{"formula": "film of cubic nickel monoaluminide (110) on hexagonal InGaO₃(11-20)", "xc": "r2SCAN+rVV10", "remark": "this method failed a lab check: work of separation", "work of separation [J/m²]": 1.82}
{"formula": "film of hexagonal beryllium oxide (10-10) on cubic iron monosilicide (100)", "xc": "r2SCAN+rVV10", "work of separation [J/m²]": 1.40, "shortest distance across [Å]": 2.00, "interface dipole [eV]": -0.551}